First-principles data

HSE06 predicts that Na₃Ba₂NbP₄ [Cmc2₁, #36] has a net magnetic moment μ of 0.00 μ_B/atom. phonons alone in r2SCAN, at 300 K predicts that Sc6C2O2N [C2/m] (spin-orbit: if heavy) has an intrinsic (phonon-limited) resistivity ρ at 300 K of 20.05 μΩ-cm and an electronic mean free path ℓ at T = 300 K from r²SCAN, with any spin–orbit coupling correction included of 15.2 nm. r²SCAN gives LaRuRhB₂ [F222, #22] a net magnetic moment μ of 0.00 μ_B/atom. r2SCANh, of the electrons alone, at long wavelengths gives NaCl-type gallium nitride a double refraction of 0.000 and a refractive index n of 2.620. As measured, GaN (wurtzite, P63mc) has a refractive index of 2.5. the bands' velocities (r2SCAN, with PBEsol's spin-orbit correction) predicts that Hf₄BN₃ [Pm3̄m, #221] (spin-orbit: if heavy) has a plasma frequency (r2SCAN, with any SOC correction) of 5.65 eV. r²SCAN gives CaC₆ [P6/mmm, #191] a shear modulus of 93 GPa and a Young modulus of 234 GPa. r²SCAN predicts that Ni₃InGa₂ [P6/mmm, #191] has a volume per atom of 14.8 Å³ per atom. r²SCAN predicts that a (3 3 1)-oriented ZrCuZn₂ surface [Fm3̄m, #225] has a work function Φ of 4.30 eV. r2SCAN+U gives PbCu₂WO₆ [Pbca, #61] (temperature: 300) a four-phonon contribution to the total scattering rate of heat-carrying phonons at 300 K (BTE, r2SCAN+U) of 18.0 % and a phonon mean free path at 50% cumulative lattice thermal conductivity at 300 K (BTE, r2SCAN+U) of 3.7 nm. r²SCAN predicts that LuYCo₄ [Immm, #71] has a fraction of the positive contribution to thermal expansion canceled by modes with negative Grüneisen parameters at 300 K (r2SCAN) of 1 % and a r2SCAN full-QHA average linear CTE at 300 K of 9.4 ppm/K. r²SCAN gives MnCoNi₆ [Fm3̄m, #225] an E_f of -0.10 eV per atom. r²SCAN gives SrCaIn4As4 [P-3m1] a net magnetic moment μ of 0.00 μ_B/atom. r²SCAN predicts that LaFe₃IrSb₁₂ [R3̄, #148] has a volume per atom of 22.8 Å³ per atom. r2SCAN+rVV10 predicts that TlNdTe2 [R-3m] has a shear modulus of 20 GPa and a Young modulus of 51 GPa. r²SCAN gives a (1 1 0)-oriented PtZn₄ surface [P2₁3, #198] a surface energy of 1.10 J m-2. r²SCAN gives Rb₄Re₂O₉ [C2, #5] a B0 of 28 GPa. HSE06 predicts that Ca3YCoHf5Ti6O28 [P1] has a calculated band gap Eg of 4.19 eV. r²SCAN gives MnAlSi [I4mm, #107] an ε∞ (r2SCAN) of 18.95. r²SCAN gives Li₈Hg₂Sn [R3̄m, #166] a net magnetic moment μ of 0.00 μ_B/atom. HSE06 with spin-orbit coupling gives PtSnSe [P2₁3, #198] an Eg,dir − Eg (HSE06+SOC) of 0.34 eV and a decrease in the HSE06 bandgap on including SOC of 0.00 eV. r²SCAN predicts that Hg₂SiSe₄ [I4̄2m, #121] has a calculated direct band gap of 1.17 eV. r2SCAN with independent particles and HSE06's gap, where absorption reaches 1 per μm gives zinc-blende tin carbide [F4̄3m, #216] a photon energy at α = 1 × 10⁴ cm⁻¹ of 1.82 eV. PBEsol, for the best-conducting or the mean polarisation predicts that ZnIn₂₂SnO₃₂ [P4̄2m, #111] (wavelength: 555, thickness: 200) (remark: above a zero of ε1 at 1.46 eV that is too damped to count) has a lowest plasmon resonance energy (max-conductivity or avg. polarization) of 15.71 eV. r²SCAN predicts that AgGa₂AsS₂ [P4̄m2, #115] has a net magnetic moment μ of 0.00 μ_B/atom.